First-principles data

With HSE06+BSE, we obtain for AlB3N4 (Pm) (ε_[001] = -1%, uniaxial) a RI at 589 nm (incl. excitons) of 2.340.